PBEsol ΔSCF on r2SCAN+rVV10 geometries predicts that a Cr atom (in C5CrO5; bonded to 5 C, and to O of the surface) of the adsorbed product of the step Cr(CO)6 → Cr(CO)5* + CO on hydroxylated monoclinic HfO2(-111), with 2.3 terminal OH and 2.3 bridging OH per nm² (coverage 0.76 per nm²) (remark: not checked against measurements; the product may have lower forms; less sure for a transition metal in a compound) has a core-level Cr 2p3/2 binding-energy shift (relative to Cr bonded to 6 C in gaseous Cr(CO)6) of -1.38 eV.